First-principles data

[r2SCAN+rVV10] Zr-alloyed RP Sr5Ti4O13 (1 Ti → Zr per 2 f.u.), C2, fully optimized at zero pressure (remark: not checked against measurements): average Sr bond length = 2.707 Å, length of the shortest bond to any strontium atom = 2.463 Å, effective coordination number of Sr = 10.1, max. Sr displacement from ideal site = 0.11 Å, average Ti bond length = 1.956 Å, length of the shortest bond to any titanium atom = 1.925 Å
[r2SCAN+rVV10] SrZrO3 perovskite (1 Zr_Sr + 1 Sr vacancy per 8 f.u.), minimum-energy arrangement among those tried, cell and ions relaxed to zero stress, Pmm2 (remark: not checked against measurements): average Sr bond length = 2.645 Å, length of the shortest bond to any strontium atom = 2.387 Å, effective coordination number of Sr = 7.9, max. Sr displacement from ideal site = 0.20 Å, average Zr bond length = 2.101 Å, length of the shortest bond to any zirconium atom = 2.006 Å